First-principles data

Formula & Space group & Theory & Remark & Energy of mixing from BaPbO3 and SrPbO3 in the Imma structure [meV/atom] \\
\hline
ordered Ba$_{0.5}$Sr$_{0.5}$PbO$_{3}$ & Imm2, #44 & GGA-PBEsol & doubtful: the cell and its end members may not have kept one structure & 3.533 \\